HISS run on beta-gallium sesquioxide in C2/m, C–vacancy defect pair (CO–VO), on the O site with 3 Ga neighbours at a mean 1.91 Å and the O site with 4 Ga neighbours at a mean 2.01 Å, net spin 1 μB at charge +1 and 0 μB at charge 0, in a metastable form at charge +1 (remark: one charge is never the lowest (negative U); the host also self-traps holes; such values missed their lab check) finished: emission linewidth at 0 K for hole capture by the 0 charge state = 0.53 eV
HSE06 on r²SCAN geometries run on amorphous indium gallium zinc oxide with an atomic ratio of In:Ga:Zn = 2:1:1, O atom (bonded to 4 In; 2.38 Å from the defect) at an O vacancy with one H 2.6 Å away (charge -1; as H on metal; the missing O was bonded to 3 In; the metals nearest to the vacant site are In at 1.7 Å, In at 1.8 Å, In at 2.3 Å, In at 3.1 Å and Ga at 3.4 Å) (remark: such values missed their lab check; a learned potential made the glass; it may ionize in a larger cell; metals trap two of the electrons, and in HSE06 such forms are almost never as stable as charge +1; the sign means little, as η is near 1) finished: C_Q (e²qQ/h) of ¹⁷O = -2.29 MHz
DFT (r2SCAN) run on amorphous indium gallium zinc oxide with an atomic ratio of In:Ga:Zn = 1:4:1, O atom (bonded to 2 Ga and 1 Zn at 1.84 to 2.08 Å), defect-free, quenched sample 4 (remark: such values missed their lab check; a learned potential made the glass) finished: C_Q (e²qQ/h) of ¹⁷O = 5.15 MHz, asymmetry η_Q of the quadrupole coupling tensor = 0.63
DFT (r2SCAN) run on amorphous indium gallium zinc oxide with an atomic ratio of In:Ga:Zn = 2:1:3, O atom (bonded to 4 Zn; 3.78 Å from the defect) at an O vacancy holding two H (charge +2; as one H on metal and a hydroxyl; the missing O was bonded to 2 In and 2 Zn; nearest metals In at 2.1 Å, In at 2.2 Å, Zn at 2.6 Å, Zn at 3.1 Å and Zn at 3.2 Å) (remark: such values missed their lab check; a learned potential made the glass; the sign means little, as η is near 1) finished: C_Q (e²qQ/h) of ¹⁷O = 1.31 MHz, asymmetry η_Q of the quadrupole coupling tensor = 0.94
optB88-vdW//rev-vdW-DF2 run on formation of CHC* and H* from adsorbed C2H2 on (010)-oriented ScSi with Sc/Si surface termination (Miller indices for c < a < b) (remark: the same calculation in rev-vdW-DF2 missed its lab check) finished: intrinsic activation energy of the surface step, from the adsorbed reactant = 0.90 eV, transition-state energy relative to the gas-phase reactant = -1.15 eV
BEEF-vdW on rescaled rev-vdW-DF2 geometries run on interstitial P in the Rh(100) subsurface, 1.7 P atoms/nm², most stable site 2.15 to 4.3 Å deep (remark: the same calculation in rev-vdW-DF2 missed its lab check on pure metals; a host atom moved far off its site) finished: formation energy of absorbed P from gas-phase PH3 with 3/2 H2(g) as by-product (negative means exothermic) = 0.04 eV, energy with respect to surface-adsorbed P = 2.74 eV
DD-PBE0 on HSE06 geometries run on wurtzite gallium mononitride, Mn–Sc defect pair (MnGa–ScGa), charge -1, spin 5/2, about Cs symmetry, nucleus: Ga with 4 N at 1.90 to 1.96 Å, 3.19 Å from the atom with the most spin, mean of 2 alike finished: C_Q(⁶⁹Ga) = -12.8 MHz, net unpaired spin inside the atomic Voronoi polyhedron = 0.011 electrons
DD-PBE0 run on F_i defect in amorphous In-Ga-Zn oxide, cation ratio In:Ga:Zn = 4:2:3 (remark: a learned potential made the glass; not checked against measurements; a lower hop is often missed; one hop doesn't show how mobile it is) finished: spread (standard deviation) across sites of the lowest one-hop diffusion barrier of F, charge -1 = 0.59 eV
HSE06 on r²SCAN+rVV10 geometries run on antipolar o-Hf0.5Zr0.5O2 (Pbca) with 6.25% of cation sites occupied by Y and 6.25% by P, stress-free, one quasi-random Hf14Zr14Y2P2O64 cell (remark: not checked against measurements) finished: shift of the highest occupied level from its position in the polar Pca2_1 phase, using anion alignment = 0.17 eV, ΔE_C relative to the polar Pca21 phase (aligned at the anions) = -0.16 eV
DFT (r2SCAN) run on amorphous In-Ga-Zn oxide (In:Ga:Zn = 4:1:1), In atom (bonded to 6 O; 3.94 Å from the defect) at interstitial H (charge -1; as H on metal; nearest metals Ga at 1.6 Å, In at 2.8 Å, In at 3.1 Å, In at 3.3 Å and Ga at 3.3 Å) (remark: not checked against measurements; a learned potential made the glass; usually not the lowest form at this charge; without the cell's charged background, about 0.2 eV higher per unit of positive charge; with the core hole its sign may differ) finished: initial-state chemical shift of the In 1s binding energy from its mean in the defect-free film = 0.26 eV, defect-induced initial-state shift in the In 1s binding energy of the same atom = -0.22 eV
rev-vdW-DF2 run on *CH3 → *CH2 + *H on the Al/Ru-terminated RuAl(110) facet finished: d_TS(C-H), breaking bond = 1.59 Å, ν‡ (magnitude of the imaginary frequency, fixed slab) = 817 cm^-1, net charge on the adsorbate at the saddle point (Bader partitioning) = -0.56 e, ZPE correction to E_a,fwd = -0.10 eV
harmonic transition-state theory on r²SCAN+rVV10//rev-vdW-DF2 run on reaction Ru(C2H5)Cp(CO)2* + O* → Ru(C2H4)Cp(CO)2* + OH* on Ru(0001) precovered with 7.5 O per nm², 1.59 nm² cell (remark: the same calculation in rev-vdW-DF2 missed its lab check on clean surfaces' barriers; an adsorbed state may be short-lived; may be too fast, as any rise to the separated fragments isn't counted) finished: log₁₀(k_1/s⁻¹), forward step, per site with θ = 1 for each adsorbed reactant, T = 200 °C = -4.2, log₁₀(k_1/s⁻¹), forward step, per site with θ = 1 for each adsorbed reactant, T = 300 °C = -1.1, log₁₀(k_1/s⁻¹), forward step, per site with θ = 1 for each adsorbed reactant, T = 400 °C = 1.0
r²SCAN+rVV10 run on w-Al0.67Sc0.33N(0001) capacitor (Mo(110) electrodes, shorted, V = 0), 8 cation planes thick, ordered alloy with zigzag chains of the rarer cation, bcc Mo strained to fit the film, abrupt single-domain model, with 1/3 N removed and 1/3 O added for each outermost cation at its top interface, polarized toward the top interface, planes counted from the interface that the polarization points away from (remark: not checked against measurements) finished: layer-resolved out-of-plane cation–anion polar shift (cation layer 1) = 0.53 Å, layer-resolved out-of-plane cation–anion polar shift (cation layer 2) = 0.49 Å, layer-resolved out-of-plane cation–anion polar shift (cation layer 3) = 0.50 Å, layer-resolved out-of-plane cation–anion polar shift (cation layer 4) = 0.50 Å, layer-resolved out-of-plane cation–anion polar shift (cation layer 5) = 0.50 Å, layer-resolved out-of-plane cation–anion polar shift (cation layer 6) = 0.50 Å
r²SCAN on r²SCAN+rVV10 geometries run on a free-standing (-111) film of 6 cation layers cut from monoclinic (P21/c) ZrO2, with 2 H2O taken up on each face, doped with 2 Y for Zr and 1 O vacancy per 44 Å² cell, dopants in the outermost cation layer (remark: the same calculation in r2SCAN+rVV10 missed its lab check) finished: segregation energy relative to the middle of the film (negative = favorable) = -0.863 eV per Y
harmonic transition-state theory on optB88-vdW//rev-vdW-DF2 run on the reaction Me-amd* + CH3OH* → HMe-amd* + CH3O* on Co(0001), HMe-amd: N,N'-dimethylacetamidine, Me-amd: N,N'-dimethylacetamidinate (remark: the same calculation in rev-vdW-DF2 missed its lab check on barriers) finished: log₁₀(k_1/s⁻¹), forward step, per site with θ = 1 for each adsorbed reactant, T = 200 °C = 11.4, log₁₀(k_1/s⁻¹), forward step, per site with θ = 1 for each adsorbed reactant, T = 300 °C = 11.4, log₁₀(k_1/s⁻¹), forward step, per site with θ = 1 for each adsorbed reactant, T = 400 °C = 11.5, log10 k_b (s⁻¹ per site, unit coverages) at 300 °C = 10.5
rev-vdW-DF2 run on bilayer of H-MoSeTe (Se-Mo-Te from the bottom) sliding from AbA BaB to AbA CbC stacking, sites lettered from the bottom, anions in capitals (remark: not checked against measurements) finished: in-plane lattice constant held at the single-layer value = 3.409 Å, change in the electrostatic potential step (top vacuum minus bottom vacuum) = -55.3 mV, 2D ferroelectric polarization (half the magnitude of the out-of-plane dipole change per area on switching) = 0.245 pC/m
HSE06 ΔSCF on r²SCAN+rVV10 geometries run on bare (1-102) surface of α-Al2O3, Br atom (bonded to Al of the surface; accepting an H bond from O) of reacted HBr (split into Br (on Al) and H (on O)), coverage 0.82 per nm² (remark: its lab check passed, but had no case like this; other products may be lower) finished: binding energy E_b of the bromine 3d5/2 level with respect to the vacuum level of the surface without adsorbates (calibrated to one measured line) = 73.78 eV
r²SCAN+rVV10 run on adsorbed NH2 on the clean (001) face of tetragonal W2N (isostructural with β-Mo2N), coverage 0.68 per nm², intact (remark: the surface is metastable, as it has a lower form) finished: shortest bond length between an N atom of the adsorbate and an W atom of the surface = 2.19 Å, largest adsorption-induced change in N-H bond length = -0.012 Å
r²SCAN+rVV10 on rev-vdW-DF2 geometries run on bare CoSi2(111), ending in a Si-Co-Si trilayer, ordered monolayer of the carboxylic acid C11H5F17O2 (R-COOH → RCOO* + ½ H2, R = 1H,1H,2H,2H-perfluorodecyl), 2.73 molecules per nm², 1 per cell (remark: this kind of calculation missed its lab check; such changes were mostly too negative) finished: work function difference (coated minus uncoated) = -1.45 eV
DFT-PBEsol run on diffusion of the pair of substitutional Cu and a vacancy on Si sites along the (211) twin boundary in C11b MoSi2 (remark: not checked against measurements) finished: migration energy barrier in the [1-20] direction = 1.37 eV, migration energy barrier in the [21-5] direction = 1.71 eV, lowest-direction migration energy relative to bulk = 0.85 eV
DD-r²SCAN run on hafnium zirconate (HfZrO4) in Pc, C on the O site (CO), on the O site with 2 Hf + 2 Zr neighbours at a mean 2.19 Å, net spin 0 μB at charge +2 and 1 μB at charge +1, in a metastable form at charge +1 (remark: it has rearranged away from the named sites; one charge is never the lowest (negative U); such barriers missed their lab check, and real ones can be far lower) finished: Marcus barrier height for electron trapping at the defect with charge +2 = 0.05 eV
r²SCAN on HSE06 geometries run on MgO in Fm-3m, Na on Mg's site, charge 0, spin 1/2, about Cs symmetry, nucleus: O with 6 Mg at 2.09 to 2.13 Å, 2.9 Å from the atom with the most spin, mean of 2 alike (remark: HSE06, which gave the structure, may spread the hole too far; its structure isn't quite that of the measured centre; in a test radical the isotropic part was over 25% off the all-electron value) finished: isotropic ¹⁷O hyperfine constant A_iso = -3.86 MHz, anisotropic part b of the ¹⁷O hyperfine interaction (A∥ = a_iso + 2b) = -6.23 MHz
one-shot HSE06 on r²SCAN+rVV10 orbitals and geometries run on a free-standing (100) film of 8 cation layers cut from rock salt (Fm-3m) AlN, 2×2 cell, with 2 H2O taken up on each face per 32 Å² cell (remark: this method missed its lab check; it may have no barrier to the lower form; sensitive to the arrangement of H; only metastable; the k-mesh can miss a band edge) finished: IP (bulk VBM, average of both sides) = 1.87 eV
r²SCAN with a full core hole run on amorphous In-Ga-Zn oxide (In:Ga:Zn = 3:1:1), O atom (neighbours In at 2.14 Å (which has 5 O), In at 2.32 Å (6 O), In at 2.34 Å (6 O), In at 2.41 Å (6 O)), defect-free, quenched sample 6, 1 eV broadening, energy scale calibrated to ZnO's measured peak (remark: such values missed their lab check; a learned potential made the glass) finished: leading-edge position of the O K-edge XAS at σ_abs = 0.25 Mb = 530.89 eV, E_centroid (O K-edge XAS, 528–548 eV) = 537.84 eV, O K-edge XAS peak position (1st of 2 peaks) = 533.5 eV, energy of the 2nd of 2 maxima in the oxygen K-edge X-ray absorption spectrum = 538.6 eV
DFT (r2SCAN) run on diamond-cubic germanium, C–F defect pair (C_Ge–F_i), at the measured lattice, charge +1, Cs symmetry, atom: the defect's C, with 4 Ge as neighbours finished: Einstein frequency along the stiffest axis (all other atoms fixed) = 566 cm^-1, ν̃_E (intermediate-stiffness axis, all other atoms fixed) = 522 cm^-1, lowest vibrational wavenumber from the single-atom partial Hessian (all other atoms frozen) = 476 cm^-1
RPBE run on Cr at the Mo(110)/β-Si3N4(0001) coincidence interface, one solute atom per 1.05 nm², matched at 15:2 surface cells, rotated by 19.5°, Si3N4 strained by 3.6% and 1.5% (remark: the same calculation in r2SCAN missed its lab check; an idealized interface, with no sites tried inside the Si3N4; the fracture surfaces are metastable; the parted face has a broken bond, near which the guest sits; includes a transfer of charge that parted faces wouldn't have) finished: solute-induced change in the work of separation per solute atom in the Rice-Wang model, solute on the Si3N4 side after fracture (negative = embrittling) = -1.28 eV
HSE06-D3(BJ)//r²SCAN+rVV10 run on α-cristobalite SiO2(101) with 4.9 single silanols per nm², reaction O-H* + TiCp(NMe2)3 → O-Ti(C5H5)(NMe2)2* + HNMe2 (first ligand exchange), 1.63 nm² cell (remark: r2SCAN+rVV10 missed its lab check on barriers; a barrierless path may exist; a higher saddle may lie on the way; the saddle covers only a later part of the step) finished: activation barrier from the start of the path = 0.27 eV, E(TS) − E(separated reactants) = -1.05 eV
DFT (r2SCAN) run on tetragonal strontium titanium trioxide in I4/mcm, Tc on the Ti site (TcTi), net spin 3 μB at charge 0 and 2 μB at charge -1 (remark: one charge would lose its carrier to a band; depends on the cell's size; may include a distortion of the host itself; such values missed their lab check) finished: structural relaxation energy of the q = 0 state from the atomic positions of the q = -1 state = 0.38 eV, Huang–Rhys factor on the q = 0 potential energy surface, starting from the q = -1 structure = 8.0, effective harmonic phonon energy of the q = 0 potential energy curve in the 0/-1 configuration coordinate diagram = 15 meV, structural relaxation energy of the q = -1 state from the atomic positions of the q = 0 state = 0.38 eV, Huang–Rhys factor on the q = -1 potential energy surface, starting from the q = 0 structure = 9.4, effective harmonic phonon energy of the q = -1 potential energy curve in the 0/-1 configuration coordinate diagram = 12 meV
r²SCAN + harmonic transition-state theory run on hexagonal tungsten monocarbide (WC) in P-6m2, Cl_i migration, at rest Cl takes a site of C and pushes that atom out, in the fastest direction, nearly isotropic, under 1 bar each of HCl and H2, as if the solution stayed dilute and no compound formed (remark: not checked against measurements; the small cell strains the interstitial, raising its energy; the small cell strains the saddle, raising its energy; a lower path may have been missed) finished: common logarithm of the permeability coefficient in atoms per metre per second at 100 °C = -178.1, common logarithm of the permeability coefficient in atoms per metre per second at 400 °C = -91.0, common logarithm of the permeability coefficient in atoms per metre per second at 800 °C = -50.5
DFT-PBEsol run on one adsorbed tungsten atom at a step with a triangular microfacet (B type) on the (111) surface of palladium (remark: the same calculation in r2SCAN+rVV10 missed its lab check on barriers; the adatom is metastable, as it's lower once it enters or rearranges the surface; it may sink or react before it hops; the program warned about an electronic state) finished: migration barrier along the step bottom, by hopping = 0.323 eV
optB86b-vdW on r²SCAN geometries run on trigonal Al3Ni2 in P-3m1, vacancy-mediated Cd diffusion, starting from Cd on Ni's site and a vacancy of Ni, whose lowest pair has Cd moved to Al's site, rich limits set by the pure elements or spontaneous vacancies, ignoring other compounds (remark: the same calculation in r2SCAN missed its lab check; an upper bound; diffusion in real samples may be far faster) finished: diffusion activation energy at the equilibrium vacancy concentration under Ni-rich conditions = 4.02 eV, diffusion activation energy at the equilibrium vacancy concentration under Al-rich conditions = 2.47 eV
rev-vdW-DF2 run on dissociation of adsorbed HCOOH into adsorbed CHOH and O on Ir(111) at an EtCp precoverage of 1.9 nm⁻², 1.61 nm² cell (remark: this method missed its lab check on clean surfaces' barriers; it binds differently on the clean surface; the clean surface's cell may differ in width) finished: transition-state destabilisation relative to the clean surface, both energies referenced to the gas (positive = less stable) = 0.02 eV